DFT results

When AlAs2Ga2P (space group Imm2, No. 44) is calculated with rSCAN (remark: doubtful: it includes the strain energy of another functional's geometry), the formation energy from the elements is -0.54 eV atom⁻¹.

When Mg4CdCuO6 (space group P2/m) is calculated with LDA, the formation energy from the elements is -2.30 eV atom⁻¹.

We ran PBE on Br4CCa4 (space group I4/mmm, No. 139) (remark: doubtful: the gap is so narrow that the bands may be inverted) and found that its average electron effective mass is 0.15 m0.

We ran HSE03 on cubic BaTiO3 (space group Pm-3m) (-2.4% uniaxial strain along [111]) and found that its calculated Eg^dir is 2.847 eV. Measurements on unstrained BaTiO3 (Pm-3m) find a band gap of 3.41 eV (thermal gap from high-temperature equilibrium conductivity (above 600 C), conductivity minimum vs PO2).